First-principles data

rhombohedral ordered Mg0.2Hg0.4Zn0.4S (R3m, #160); PBEsol; average electron effective mass: 0.11 m0